First-principles data

Task: estimate the DLPNO-CCSD(T)/CBS//B3LYP-D4 plus ωB97M-V/SMD solvation result for the Ge-H bond of GeH₃-H oxidized by aqueous H₂O₂ in the presence of F⁻ (microsolvated by 3 additional waters, 1 M etchant with its components preassociated, oxidation in a single step) (remark: this method missed its lab check).
Answer: Gibbs energy change ΔG for forming the prereaction complex from the separated reactants at 25 °C 19.5 kJ/mol, free-energy barrier relative to infinitely separated reactants, Ge-O forms, H-O forms, Ge-H breaks, O-O breaks, H transfer, 25 °C 165.0 kJ/mol and G(product complex) − G(separated reactants) at 25 °C -345.6 kJ/mol

Task: estimate the r²SCAN-D4/SMD//B3LYP-D4 result for the aqueous cleavage of the B-O bond of B(OH)2-OPO(OH)2 (a cluster model of borophosphosilicate glass) by H3PO4 (3 additional explicit H₂O, etchant at 1 mol L⁻¹, associative reaction path) (remark: this method missed its lab check).
Answer: Gibbs energy change ΔG for forming the prereaction complex from the separated reactants at 25 °C -13.6 kJ/mol, ΔG(separated reactants → TS1) for B-O formation with 2 H transfers at 25 °C 5.7 kJ/mol, Gibbs free energy of the first intermediate (adduct) relative to the separated reactants at 25 °C -21.5 kJ/mol, Gibbs free energy of the second transition state (H transfer) relative to the separated reactants at 25 °C -26.8 kJ/mol, Gibbs free energy of the second intermediate (adduct) relative to the separated reactants at 25 °C -21.4 kJ/mol and free energy of the third transition state (B-O bond breaking with hydrogen transfer) with respect to the isolated reactants at 25 °C -0.2 kJ/mol

Q: What does r²SCAN-D4/SMD//B3LYP-D4 give for the aqueous oxidation of the Si-Si bond of Si(OH)3-SiH2SiH3 (a cluster model of silicon) by H2O2 (3 further explicit waters, etchant at 1 mol/L, multistep oxidation) (remark: this method missed its lab check)?
A: The Gibbs energy change ΔG for forming the prereaction complex from the separated reactants at 25 °C is 12.6 kJ/mol, the Gibbs free energy of the first transition state (Si-O bond formation and H transfer) relative to the separated reactants at 25 °C is 54.7 kJ/mol, the Gibbs free energy change for forming the intermediate adduct from the separated reactants at 25 °C is 49.8 kJ/mol, the second transition-state free energy at 25 °C for silicon–oxygen bond formation with hydrogen transfer and cleavage of the Si–Si and O–O bonds, referenced to infinitely separated reactants is 49.2 kJ/mol and the G(product complex) − G(separated reactants) at 25 °C is -520.2 kJ/mol.

Task: estimate the ωB97M-V/C-PCM//B3LYP-D4 result for the cleavage of the Mo–O bond by H₂O₂ (O–O bond retained) in water for the MoO₂(OH)-OMoO₂OH cluster model of MoO₃ (3 additional explicit H₂O, etchant at 1 mol L⁻¹, path starting with binding of the new group at the metal center) (remark: this method missed its lab check; includes the metal's uptake of water; the metal may hold too few waters; forms with a further bridge, which can be much lower, were left out).
Answer: Gibbs energy change ΔG for forming the prereaction complex from the separated reactants at 25 °C -20.9 kJ/mol, free energy of the Mo–O bond-forming transition state TS1 relative to the isolated reactants at 25 °C 8.2 kJ/mol, ΔG for forming the first intermediate, with the bond unbroken and a new non-water ligand on the metal, from the separate reactants at 25 °C -11.2 kJ/mol, relative Gibbs energy ΔG of INT2 (bond uncleaved, incoming non-water group bound to the metal, 25 °C, separated reactants as zero) -20.4 kJ/mol and G_rel of the 3rd TS (H transfer, T = 25 °C, zero at separated reactants) 12.3 kJ/mol

Q: What does r²SCAN-D4/SMD//B3LYP-D4 give for Si-H bond oxidation by HO₂⁻ in water (Si cluster model SiH(SiH₃)(OH)-H) (stepwise oxidation mechanism, 3 additional explicit waters, etchant concentration 1 mol/L) (remark: this method missed its lab check)?
A: The Gibbs energy change ΔG for forming the prereaction complex from the separated reactants at 25 °C is -16.0 kJ/mol, the free energy of the Si–O bond-forming transition state TS1 relative to the isolated reactants at 25 °C is 15.3 kJ/mol, the Gibbs free energy change for forming the intermediate adduct from the separated reactants at 25 °C is -5.1 kJ/mol, the Gibbs free energy of TS2 (H–O formation, Si–H and O–O cleavage, H transfer) relative to the separated reactants at 25 °C is 5.0 kJ/mol and the G(product complex) − G(separated reactants) at 25 °C is -444.5 kJ/mol.

Q: What does r²SCAN-D4/SMD//B3LYP-D4 give for the splitting of the germanium model compound Ge(GeH₃)(OH)F-GeH₃ at the Ge-Ge bond by the HF₂⁻ anion in water (3 additional explicit H₂O, etchant at 1 mol L⁻¹, associative reaction path) (remark: this method missed its lab check)?
A: The Gibbs energy change ΔG for forming the prereaction complex from the separated reactants at 25 °C is 12.4 kJ/mol, the Gibbs free energy of the first intermediate (adduct) relative to the separated reactants at 25 °C is 12.1 kJ/mol, the Gibbs energy of the 2nd intermediate with respect to the infinitely separated reactants at 25 °C (bond ruptured, new group attached to the centre) is 106.3 kJ/mol, the G_rel of the 3rd TS (H transfer, T = 25 °C, zero at separated reactants) is 107.7 kJ/mol and the G(product complex) − G(separated reactants) at 25 °C is -7.3 kJ/mol.

Q: What does ωB97M-V/SMD//B3LYP-D4 give for H₃O⁺-mediated Hf–O bond hydrolysis in Hf(OH)₃–OHf(OH)₃ (HfO₂ cluster model) in aqueous solution (hydrolysis in 1 M etchant with 2 extra explicit solvent waters) (remark: this method missed its lab check; includes the metal's uptake of water; the metal may hold too few waters; forms with a further bridge, which can be much lower, were left out)?
A: The Gibbs energy change ΔG for forming the prereaction complex from the separated reactants at 25 °C is -114.0 kJ/mol, the relative Gibbs free energy of the Hf–O cleavage TS at 25 °C (separated reactants = 0) is -59.3 kJ/mol and the G(product complex) − G(separated reactants) at 25 °C is -69.6 kJ/mol.

Q: What does LC-ωPBE-D3(BJ)/SMD//B3LYP-D4 give for acid hydrolysis of the Si–C bond in the low-k organosilicate cluster model Si(OH)₃-CH₃ by aqueous H₃O⁺ (no further explicit solvent waters, etchant at 1 M, direct pathway, no adduct) (remark: this method missed its lab check; a structure keeps a stray imaginary mode; with so few waters the separated reactants lie too high, so the etchant seems too reactive)?
A: The Gibbs energy change ΔG for forming the prereaction complex from the separated reactants at 25 °C is -8.8 kJ/mol.

Task: estimate the ωB97M-V/C-PCM//B3LYP-D4 result for H₃O⁺-mediated Ti–O bond hydrolysis in TiF₃–OTi(OH)₃ (TiO₂ cluster model) in aqueous solution (hydrolysis in 1 M etchant with 3 extra explicit solvent waters) (remark: this method missed its lab check; includes the metal's uptake of water; the metal may hold too few waters; forms with a further bridge, which can be much lower, were left out).
Answer: Gibbs energy change ΔG for forming the prereaction complex from the separated reactants at 25 °C -65.1 kJ/mol, relative Gibbs free energy of the Ti–O cleavage TS at 25 °C (separated reactants = 0) 7.0 kJ/mol and G(product complex) − G(separated reactants) at 25 °C -11.1 kJ/mol

Task: estimate the r²SCAN-D4/SMD//B3LYP-D4 result for aqueous H₂O₂ with HCl oxidizing the Si-Si bond of the Si native-oxide model cluster SiH(OSiH₃)₂-SiH₃ (microsolvated by 3 additional waters, 1 M etchant with its components preassociated, oxidation in a single step) (remark: this method missed its lab check).
Answer: Gibbs energy change ΔG for forming the prereaction complex from the separated reactants at 25 °C 37.9 kJ/mol, Gibbs energy of the transition state relative to the separated reactants (2 Si-O bonds form, Si-Si breaks, O-O breaks and 3 H transfers, 25 °C) 78.3 kJ/mol and G(product complex) − G(separated reactants) at 25 °C -513.9 kJ/mol

Q: What does ωB97M-V/C-PCM//B3LYP-D4 give for the aqueous cleavage of the Ge-Se bond of GeH2(OH)-SeGeH3 (a cluster model of GeSe) by water (3 further explicit waters, in pure water, direct path with no adduct) (remark: this method missed its lab check)?
A: The Gibbs energy change ΔG for forming the prereaction complex from the separated reactants at 25 °C is 21.1 kJ/mol, the free-energy barrier from the separated reactants for Ge–O bond formation and Ge–Se bond cleavage with hydrogen transfer at 25 °C is 79.9 kJ/mol and the G(product complex) − G(separated reactants) at 25 °C is 70.9 kJ/mol.

Q: What does ωB97M-V/C-PCM//B3LYP-D4 give for aqueous Si–N hydrolysis (cluster: Si(NH₂)₃-NHBH₂, model for: SiBN, reagent: H2O, assisting species: H₃PO₄) (3 additional explicit H₂O, etchant at 1 mol L⁻¹, associative reaction path) (remark: this method missed its lab check)?
A: The Gibbs energy change ΔG for forming the prereaction complex from the separated reactants at 25 °C is -2.1 kJ/mol, the free energy of the Si–O bond-forming transition state TS1 relative to the isolated reactants at 25 °C is 24.2 kJ/mol, the Gibbs free energy of the first intermediate (adduct) relative to the separated reactants at 25 °C is -0.7 kJ/mol, the Gibbs free energy of TS2 (2 H transfers) relative to the separated reactants at 25 °C is -2.5 kJ/mol, the Gibbs free energy of the second intermediate (adduct) relative to the separated reactants at 25 °C is -48.3 kJ/mol and the Int3 adduct free energy vs. free reactants (25 °C) is -22.6 kJ/mol.

Task: estimate the LC-ωPBE-D3(BJ)/SMD//B3LYP-D4 result for aqueous Si–N hydrolysis (cluster: Si(CH₂SiH₃)(OH)₂-NHSiH₃, model for: SiCN, reagent: H2O, assisting species: NH₃) (3 additional explicit H₂O, etchant at 1 mol L⁻¹, associative reaction path) (remark: this method missed its lab check).
Answer: Gibbs energy change ΔG for forming the prereaction complex from the separated reactants at 25 °C 17.5 kJ/mol, Gibbs free energy of the first transition state (Si-O bond formation and H transfer) relative to the separated reactants at 25 °C 64.1 kJ/mol, Gibbs free energy of the first intermediate (adduct) relative to the separated reactants at 25 °C 60.1 kJ/mol, Gibbs free energy of the second transition state (H transfer) relative to the separated reactants at 25 °C 72.1 kJ/mol, Gibbs free energy of the second intermediate (adduct) relative to the separated reactants at 25 °C 35.6 kJ/mol and G(product complex) − G(separated reactants) at 25 °C -14.1 kJ/mol

Q: What does LC-ωPBE-D3(BJ)/SMD//B3LYP-D4 give for the aqueous cleavage of the Si-Si bond of Si(OH)3-SiH2CH3 (a cluster model of carbon-doped silicon) by HF (3 additional explicit H₂O, etchant at 1 mol L⁻¹, associative reaction path) (remark: this method missed its lab check)?
A: The Gibbs energy change ΔG for forming the prereaction complex from the separated reactants at 25 °C is 20.0 kJ/mol, the free energy of the Si–F bond-forming transition state TS1 relative to the isolated reactants at 25 °C is 60.2 kJ/mol, the Gibbs free energy change for forming the intermediate adduct from the separated reactants at 25 °C is 56.7 kJ/mol, the second transition-state free energy at 25 °C for silicon–silicon bond cleavage with 3 hydrogen transfers, referenced to infinitely separated reactants is 121.5 kJ/mol and the G(product complex) − G(separated reactants) at 25 °C is -104.5 kJ/mol.

Task: estimate the ωB97M-V/SMD//B3LYP-D4 result for the aqueous cleavage of the Si-Br bond of Si(SiH3)3-Br (a cluster model of silicon after a halogen's etch) by F⁻ (1 further explicit water, etchant at 1 mol/L, associative path) (remark: this method missed its lab check; with so few waters the separated reactants lie too high, so the etchant seems too reactive).
Answer: Gibbs energy change ΔG for forming the prereaction complex from the separated reactants at 25 °C 21.1 kJ/mol, Gibbs free energy change for forming the intermediate adduct from the separated reactants at 25 °C -79.3 kJ/mol and G(product complex) − G(separated reactants) at 25 °C -84.3 kJ/mol

Task: estimate the PBE0-D3(BJ)/SMD//B3LYP-D4 result for the aqueous reaction Si(NH₂)₂(OH)-N(SiH₃)₂ + F⁻ + NH₄⁺ (Si–N cleavage, silicon nitride cluster model) (associative route in 1 M pre-associated etchant with 3 extra explicit solvent waters) (remark: this method missed its lab check).
Answer: Gibbs energy change ΔG for forming the prereaction complex from the separated reactants at 25 °C 2.9 kJ/mol, free energy of the Si–F bond-forming transition state TS1 relative to the isolated reactants at 25 °C 50.0 kJ/mol, Gibbs free energy of the first intermediate (adduct) relative to the separated reactants at 25 °C -1.8 kJ/mol, Gibbs free energy of the second transition state (H transfer) relative to the separated reactants at 25 °C 33.5 kJ/mol, Gibbs free energy of the second intermediate (adduct) relative to the separated reactants at 25 °C 23.5 kJ/mol and TS3 free energy relative to the reactants at infinite separation (Si-O bond-forming step with H transfer, T = 25 °C) 52.0 kJ/mol

Q: What does LC-ωPBE-D3(BJ)/SMD//B3LYP-D4 give for aqueous Ti-O scission with H₃PO₄ as the etching species (Ti(OH)₃-OTi(OH)₃ cluster for TiO₂) (no additional explicit H2O molecules, 1 mol/L etchant, path in which the incoming group first binds to the metal) (remark: this method missed its lab check; includes the metal's uptake of water; the metal may hold too few waters; forms with a further bridge, which can be much lower, were left out)?
A: The Gibbs energy change ΔG for forming the prereaction complex from the separated reactants at 25 °C is -16.3 kJ/mol, the free energy of the Ti–O bond-forming transition state TS1 relative to the isolated reactants at 25 °C is -8.2 kJ/mol, the ΔG for forming the first intermediate, with the bond unbroken and a new non-water ligand on the metal, from the separate reactants at 25 °C is -38.0 kJ/mol, the relative free energy of TS2 at 25 °C (Ti-O bond formation, separated reactants taken as zero) is -25.5 kJ/mol, the relative Gibbs energy ΔG of INT2 (bond uncleaved, incoming non-water group bound to the metal, 25 °C, separated reactants as zero) is -39.5 kJ/mol and the Gibbs free energy of TS3 (Ti-O bond cleavage) relative to the separated reactants at 25 °C is 11.8 kJ/mol.

Q: What does ωB97M-V/SMD//B3LYP-D4 give for Si-H bond scission in Si(OH)₃-H by OH⁻ with N(CH₃)₄⁺ in water (associative route in 1 M pre-associated etchant with 3 extra explicit solvent waters) (remark: this method missed its lab check)?
A: The Gibbs energy change ΔG for forming the prereaction complex from the separated reactants at 25 °C is -19.2 kJ/mol, the free energy of the Si–O bond-forming transition state TS1 relative to the isolated reactants at 25 °C is 28.9 kJ/mol, the Gibbs free energy change for forming the intermediate adduct from the separated reactants at 25 °C is 4.3 kJ/mol, the relative Gibbs energy of TS2 (Si-H cleavage and H transfer, 25 °C, separated reactants = 0) is 32.2 kJ/mol and the G(product complex) − G(separated reactants) at 25 °C is -100.1 kJ/mol.

Task: estimate the ωB97M-V/C-PCM//B3LYP-D4 result for the aqueous cleavage of the Zr-N bond of ZrF3-NH2 (a cluster model of the oxidised surface of a nitride of Zr) by F⁻ (3 further explicit waters, etchant at 1 mol/L, a path on which the metal first binds the new group) (remark: this method missed its lab check; includes the metal's uptake of water; the metal may hold too few waters).
Answer: Gibbs energy change ΔG for forming the prereaction complex from the separated reactants at 25 °C -173.1 kJ/mol, free energy of the Zr–F bond-forming transition state TS1 relative to the isolated reactants at 25 °C -145.0 kJ/mol, intermediate free energy referenced to the free reactants (bond not yet broken, entering group other than water bonded to the metal, 25 °C) -212.4 kJ/mol, free energy of the second transition state (Zr–N bond breaking) relative to the isolated reactants at 25 °C -165.2 kJ/mol and G(product complex) − G(separated reactants) at 25 °C -208.1 kJ/mol

Q: What does LC-ωPBE-D3(BJ)/SMD//B3LYP-D4 give for the aqueous oxidation of the Ge-Si bond of Ge(OH)-Si at a corner of a ten-atom cage cut from silicon and capped with H, as on a (111) face, with Si elsewhere (a cluster model of SiGe) by HO2⁻ (stepwise oxidation mechanism, 3 additional explicit waters, etchant concentration 1 mol/L) (remark: this method missed its lab check)?
A: The Gibbs energy change ΔG for forming the prereaction complex from the separated reactants at 25 °C is 6.4 kJ/mol, the free energy of the Si–O bond-forming transition state TS1 relative to the isolated reactants at 25 °C is 32.3 kJ/mol, the ΔG of the pre-cleavage intermediate measured from the separated reactants at 25 °C is 9.0 kJ/mol, the Gibbs energy of the second transition state relative to the separated reactants (Ge-O forms, Ge-Si breaks and O-O breaks, 25 °C) is 62.1 kJ/mol and the G(product complex) − G(separated reactants) at 25 °C is -408.2 kJ/mol.

Q: What does ωB97M-V/C-PCM//B3LYP-D4 give for Mo–N bond scission in MoO₂(OH)-NHMoO₂OH (oxidized Mo nitride surface cluster) by aqueous H₂O₂ with retention of the O–O bond (3 additional explicit H₂O, etchant at 1 mol L⁻¹, path starting with binding of the new group at the metal center) (remark: this method missed its lab check; includes the metal's uptake of water; the metal may hold too few waters; forms with a further bridge, which can be much lower, were left out)?
A: The Gibbs energy change ΔG for forming the prereaction complex from the separated reactants at 25 °C is -11.7 kJ/mol, the free energy of the Mo–O bond-forming transition state TS1 relative to the isolated reactants at 25 °C is -15.6 kJ/mol, the ΔG for forming the first intermediate, with the bond unbroken and a new non-water ligand on the metal, from the separate reactants at 25 °C is -26.2 kJ/mol, the Gibbs free energy of the second transition state (H transfer) relative to the separated reactants at 25 °C is -3.5 kJ/mol, the relative Gibbs energy ΔG of INT2 (bond uncleaved, incoming non-water group bound to the metal, 25 °C, separated reactants as zero) is -22.4 kJ/mol and the Gibbs free energy of TS3 (Mo-N bond cleavage) relative to the separated reactants at 25 °C is 8.6 kJ/mol.

Task: estimate the PBE0-D3(BJ)/SMD//B3LYP-D4 result for aqueous In-O scission with H₃PO₄ as the etching species (In(OH)₂(H₂O)-OIn(OH)₂(H₂O) cluster for In₂O₃) (3 additional explicit H₂O, etchant at 1 mol L⁻¹, path starting with binding of the new group at the metal center) (remark: this method missed its lab check; includes the metal's uptake of water; the metal may hold too few waters; forms with a further bridge, which can be much lower, were left out).
Answer: Gibbs energy change ΔG for forming the prereaction complex from the separated reactants at 25 °C -87.5 kJ/mol, free energy of the In–O bond-forming transition state TS1 relative to the isolated reactants at 25 °C -73.4 kJ/mol, ΔG for forming the first intermediate, with the bond unbroken and a new non-water ligand on the metal, from the separate reactants at 25 °C -115.3 kJ/mol, G_rel of the second TS (H transfer and In–O bond formation, 25 °C, zero at the isolated reactants) -92.6 kJ/mol, relative Gibbs energy ΔG of INT2 (bond uncleaved, incoming non-water group bound to the metal, 25 °C, separated reactants as zero) -102.3 kJ/mol and Gibbs free energy of TS3 (In-O bond cleavage) relative to the separated reactants at 25 °C -68.9 kJ/mol

Task: estimate the PBE0-D3(BJ)/SMD//B3LYP-D4 result for the reaction of aqueous HF with SiH(SiH₃)₂-H (a cluster model of silicon) that breaks the Si-H bond (1 further explicit water, etchant at 1 mol/L, direct path with no adduct) (remark: this method missed its lab check).
Answer: Gibbs energy change ΔG for forming the prereaction complex from the separated reactants at 25 °C 27.2 kJ/mol, free energy barrier measured from the isolated reactants at 25 °C for forming Si–F and breaking Si–H with H transfer 143.0 kJ/mol and G(product complex) − G(separated reactants) at 25 °C -20.4 kJ/mol

Task: estimate the ωB97M-V/SMD//B3LYP-D4 result for the aqueous cleavage of the Si-C bond of SiF3-CH2SiH3 (a cluster model of SiC or SiCO) by water (helped by ethylenediamine) (3 additional explicit H₂O, etchant at 1 mol L⁻¹, associative reaction path) (remark: this method missed its lab check).
Answer: Gibbs energy change ΔG for forming the prereaction complex from the separated reactants at 25 °C 26.8 kJ/mol, Gibbs free energy of the first transition state (Si-O bond formation and H transfer) relative to the separated reactants at 25 °C 30.5 kJ/mol, Gibbs free energy of the first intermediate (adduct) relative to the separated reactants at 25 °C -29.9 kJ/mol, G_rel of the second TS (H transfer and Si–O bond formation, 25 °C, zero at the isolated reactants) 11.6 kJ/mol, Gibbs free energy of the second intermediate (adduct) relative to the separated reactants at 25 °C 2.5 kJ/mol and third-transition-state Gibbs energy measured from the separated reactants, for breaking of the Si-C bond and transfer of H, 25 °C 104.6 kJ/mol

Task: estimate the PBE0-D3(BJ)/SMD//B3LYP-D4 result for the aqueous cleavage of the Si-N bond of SiF3-N(SiH3)2 (a cluster model of silicon nitride) by F⁻ (6 further explicit waters, etchant at 1 mol/L, associative path) (remark: this method missed its lab check).
Answer: Gibbs energy change ΔG for forming the prereaction complex from the separated reactants at 25 °C 23.9 kJ/mol, Gibbs free energy of the first intermediate (adduct) relative to the separated reactants at 25 °C -29.0 kJ/mol, relative free energy of TS2 at 25 °C (Si-O bond formation, separated reactants taken as zero) -1.3 kJ/mol, Gibbs free energy of the second intermediate (adduct) relative to the separated reactants at 25 °C -15.7 kJ/mol, TS3 Gibbs energy vs. free reactants (2 H transfers, 25 °C) 12.8 kJ/mol and Int3 adduct free energy vs. free reactants (25 °C) -27.2 kJ/mol

Task: estimate the ωB97M-V/SMD//B3LYP-D4 result for the aqueous oxidation of the Ge-Ge bond of GeH3-GeH3 (a cluster model of germanium) by H2O2 with F⁻ (microsolvated by 3 additional waters, 1 M etchant with its components preassociated, oxidation in a single step) (remark: this method missed its lab check).
Answer: Gibbs energy change ΔG for forming the prereaction complex from the separated reactants at 25 °C 21.3 kJ/mol, Gibbs energy barrier ΔG‡ from separated reactants, Ge-Ge and O-O rupture with 2 Ge-O bonds formed and H transfer, 25 °C 164.6 kJ/mol and G(product complex) − G(separated reactants) at 25 °C -326.1 kJ/mol

Task: estimate the ωB97M-V/C-PCM//B3LYP-D4 result for the breaking of the silicon-silicon bond in Si(SiH₃)(OH)₂-SiH₃ (a molecular model of silicon) by the OH⁻ ion in water (1 explicit waters beyond the reactants, c(etchant) = 1 mol/L, associative) (remark: this method missed its lab check; with so few waters the separated reactants lie too high, so the etchant seems too reactive).
Answer: Gibbs energy change ΔG for forming the prereaction complex from the separated reactants at 25 °C -42.4 kJ/mol, ΔG(separated reactants → TS1) for Si-O formation with 2 H transfers at 25 °C -2.9 kJ/mol, Gibbs free energy of the first intermediate (adduct) relative to the separated reactants at 25 °C -41.0 kJ/mol, ΔG_TS2 (Si-Si breaking, T = 25 °C, relative to the free reactants) -33.8 kJ/mol, Gibbs energy of the 2nd intermediate with respect to the infinitely separated reactants at 25 °C (bond ruptured, new group attached to the centre) -71.4 kJ/mol and G_rel of the 3rd TS (H transfer, T = 25 °C, zero at separated reactants) -55.4 kJ/mol

Q: What does r²SCAN-D4/SMD//B3LYP-D4 give for the aqueous cleavage of the Al-N bond of Al(NH2)2(NH3)-NHAl(NH2)2(NH3) (a cluster model of AlN) by water (3 further explicit waters, in pure water, hydrolysis) (remark: this method missed its lab check; includes the metal's uptake of water; the metal may hold too few waters; forms with a further bridge, which can be much lower, were left out)?
A: The Gibbs energy change ΔG for forming the prereaction complex from the separated reactants at 25 °C is -210.1 kJ/mol, the relative Gibbs free energy of the Al–N cleavage TS at 25 °C (separated reactants = 0) is -176.6 kJ/mol and the G(product complex) − G(separated reactants) at 25 °C is -227.3 kJ/mol.

Task: estimate the ωB97M-V/C-PCM//B3LYP-D4 result for aqueous Ga-P scission with H₃PO₄ as the etching species (Ga(OH)₂(H₂O)-PH₂ cluster for GaP) (6 additional explicit H₂O, etchant at 1 mol L⁻¹, path starting with binding of the new group at the metal center) (remark: this method missed its lab check; includes the metal's uptake of water; the metal may hold too few waters).
Answer: Gibbs energy change ΔG for forming the prereaction complex from the separated reactants at 25 °C -23.5 kJ/mol, free energy of the Ga–O bond-forming transition state TS1 relative to the isolated reactants at 25 °C 2.1 kJ/mol, ΔG for forming the first intermediate, with the bond unbroken and a new non-water ligand on the metal, from the separate reactants at 25 °C -42.1 kJ/mol, Gibbs free energy of the second transition state (H transfer) relative to the separated reactants at 25 °C 32.0 kJ/mol, relative Gibbs energy ΔG of INT2 (bond uncleaved, incoming non-water group bound to the metal, 25 °C, separated reactants as zero) -29.5 kJ/mol and G(product complex) − G(separated reactants) at 25 °C -42.6 kJ/mol

Q: What does ωB97M-V/SMD//B3LYP-D4 give for Si–Si bond cleavage in the silicon cluster model SiH₃-SiH₃ by HF₂⁻ in aqueous solution (2 additional explicit H₂O, etchant at 1 mol L⁻¹, associative reaction path) (remark: this method missed its lab check)?
A: The Gibbs energy change ΔG for forming the prereaction complex from the separated reactants at 25 °C is 29.2 kJ/mol, the free energy of the Si–F bond-forming transition state TS1 relative to the isolated reactants at 25 °C is 66.9 kJ/mol, the Gibbs free energy of the first intermediate (adduct) relative to the separated reactants at 25 °C is 61.7 kJ/mol, the Gibbs energy of the 2nd intermediate with respect to the infinitely separated reactants at 25 °C (bond ruptured, new group attached to the centre) is 89.4 kJ/mol, the ΔG‡(TS3) relative to separated reactants (Si–F formation + 3 H transfers, 25 °C) is 92.3 kJ/mol and the G(product complex) − G(separated reactants) at 25 °C is -85.3 kJ/mol.

Q: What does ωB97M-V/SMD//B3LYP-D4 give for the aqueous cleavage of the Si-N bond of Si(SiH3)3-NHSiH3 (a cluster model of silicon-rich nitride) by F⁻ (3 further explicit waters, etchant at 1 mol/L, associative path) (remark: this method missed its lab check)?
A: The Gibbs energy change ΔG for forming the prereaction complex from the separated reactants at 25 °C is 34.4 kJ/mol, the free energy of the Si–F bond-forming transition state TS1 relative to the isolated reactants at 25 °C is 54.4 kJ/mol, the Gibbs free energy of the first intermediate (adduct) relative to the separated reactants at 25 °C is 38.7 kJ/mol, the Gibbs free energy of the second transition state (H transfer) relative to the separated reactants at 25 °C is 72.7 kJ/mol and the Gibbs free energy of the second intermediate (adduct) relative to the separated reactants at 25 °C is 69.6 kJ/mol.

Task: estimate the ωB97M-V/SMD//B3LYP-D4 result for the aqueous cleavage of the Si-N bond of SiF3-N(SiH3)2 (a cluster model of silicon nitride) by H2O2 (keeping its O-O bond) (3 further explicit waters, etchant at 1 mol/L, associative path) (remark: this method missed its lab check).
Answer: Gibbs energy change ΔG for forming the prereaction complex from the separated reactants at 25 °C 28.7 kJ/mol, free energy of the Si–O bond-forming transition state TS1 relative to the isolated reactants at 25 °C 41.6 kJ/mol, Gibbs free energy of the first intermediate (adduct) relative to the separated reactants at 25 °C 18.6 kJ/mol, Gibbs free energy of the second transition state (H transfer) relative to the separated reactants at 25 °C 49.9 kJ/mol, Gibbs free energy of the second intermediate (adduct) relative to the separated reactants at 25 °C 16.5 kJ/mol and G_rel of the 3rd TS (H transfer, T = 25 °C, zero at separated reactants) 40.7 kJ/mol